Computed values

1. HfAuMg2 (F-43m): DFT-HSE06 (remark: doubtful) mean Fermi velocity ⟨vF⟩ 5.691 10⁵ m/s
2. In3SbSe2 (Immm), pressure: 0.5 GPa: HSE12s (remark: without LO-TO splitting) ω_max(Γ) 165 cm-1
3. Rb2PdF2Br2 (Pmm2), with the lattice vectors of Rb2PdF2Cl2: evGW@r2SCAN calculated minimum direct energy gap 4.985 eV
4. Li2InRhO4 (P2/m): N12 me* 1.02 mₑ
5. SrSiF6 (strontium fluorosilicate) (Fm-3m): DFT-PBEsol volume 17 A^3/atom
6. RhPt2 (Immm): DFT-r2SCAN mean density of states in a window of roughly ±0.2 eV centred on EF 1.830 states/eV per atom, mean Fermi velocity ⟨vF⟩ 3.681 10⁵ m/s
7. chalcopyrite magnesium silicon nitride: DFT-PBEsol volume 11 A^3/atom
8. Nb2TiMo (Cmm2): DFT-r2SCAN mean density of states in a window of roughly ±0.2 eV centred on EF 1.260 states/eV per atom, mean Fermi velocity ⟨vF⟩ 3.454 10⁵ m/s, directionally averaged bare plasma frequency 5.737 eV, mean ρ0 × λ over crystal directions 6.639 10⁻¹⁶ Ω m²
9. Ba2TiSnSe6 (Fm-3m): DFT (LDA) volume 26 A^3/atom
10. YW2B6 (P6/mmm): DFT-r2SCAN volume 10 A^3/atom
11. CaF2 (Fm-3m), -1.5% uniaxial strain along [111]: evGW0@r2SCAN calculated E_gap 11.3 eV; vs measured: unstrained CaF2 (Fm-3m): band gap 12.5 eV
12. CsInO2 (R3m): TM formation enthalpy -1.6 eV per atom